Computed values

Q: What does LAK on r²SCAN geometries give for an In atom (bonded to 5 O at 2.03 to 2.50 Å) in low-density amorphous InGaZnO4 (5.53 g/cm³) (sample 6, generated by quenching, no defect introduced) (remark: such values missed their lab check, which had only other elements; a learned potential made the glass)?
A: The C_Q(¹¹⁵In) is 305 MHz.